MgSnCSe [Aem2]; DFT-r2SCAN; E_f: 0.03 eV/atom
Zr2Hf2Ge3 [C2/m]; DFT-r2SCAN; E_f: -0.50 eV/atom
TiNbAlC [P-6m2]; DFT-r2SCAN; E_f: -0.73 eV/atom
V6MnCo [Pm-3]; DFT-PBEsol; E_f: -0.19 eV/atom